formula & symmetry & method & lowest optical phonon at the zone centre (negative if imaginary) [cm⁻¹] \\
\hline
Ge2S2SeTe & P3m1 & r2SCAN+rVV10 & 25.07 \\